DFT results

| formula | space group | system | method | surface energy [J/m²] |
|---|---|---|---|---|
| CdSiAsP(012) slab | I2_12_12_1 | - | r²SCAN+rVV10 | 0.9 |
| Pt4P | R-3m | (0001) surface | r2SCAN | 0.7 |